formula; symmetry; system; theory; result
calcite CCaO3; R-3c; Ca 2p3/2 core level; HSE06; binding energy below the valence band edge 343.40 eV
GaAl3N4; Cm; N 1s core level; HSE06; binding energy below the valence band edge 394.04 eV
Be2Se3Zn; Cc; Be 1s core level, reference: beryllium, in space group 194; r2SCAN; "binding energy below the valence band edge 112.17 eV; chemical shift of the core level 0.37 eV; initial-state shift -0.16 eV; BE shift due to core-hole screening 0.53 eV"
orthorhombic CaO3Sn; -; Ca 2p core level, reference: calcium, in space group 225; r2SCAN; "binding energy below the valence band edge 343.71 eV; chemical shift of the core level -2.49 eV; initial-state shift -5.09 eV; BE shift due to core-hole screening 2.60 eV"